DFT results

Q: What does DFT (LDA) give for Ag2S2SeTeY2 (space group No. 1)?
A: The CBM effective mass is 0.33 m₀.